Calculated properties

## Y5PtS4 (space group I4/mmm), (100) surface, 3.9 Å film
DFT-PBEsol results
computed energy band gap: 0.00 eV

## Sc2FeIn (space group P4/mmm), (110) surface, 6.7 Å film
PET-OMat-S (machine-learned potential) results
surface formation energy: 1.33 J/m^2

## BiSb$_7$S$_{12}$ (space group Pm, #6)
rev-vdW-DF2 results
cell volume per atom: 24.3 Å3/atom

## In$_2$Ga$_3$AlSb$_6$ (space group P$\bar{4}$m2, #115)
GW (G₀W₀@r²SCAN) results
computed largest eigenvalue gap in the neighborhood of the Fermi level: 0.754 eV
computed HOMO-LUMO gap: 0.754 eV

## Li$_7$TaO$_6$ (space group R3, #146), selenium-for-oxygen substitution (Se$_{\mathrm{O}}$) (6-fold site), 1 of 24 replaced
HSE12+SOC results
computed largest eigenvalue gap in the neighborhood of the Fermi level: 5.076 eV
computed HOMO-LUMO gap: 5.076 eV

## YZnRhGe$_2$ (space group I$\bar{4}$m2, #119), (100) surface plane, d$_{slab}$ = 8.0 Å
DFT-r2SCAN results
N(E) within ~0.2 eV of E$_F$: 0.432 states/eV per atom

## CdZn$_3$Se$_3$Te (space group P3m1, #156), (11$\bar{2}$0) surface plane, d$_{slab}$ = 10.3 Å
DFT-HSE06 results
computed E$_g$^dir: 2.182 eV

## TiCo$_3$ (space group P6$_3$/mmc, #194)
PBEsol+SOC results
magnetic moment: 0.68 Bohr magnetons per atom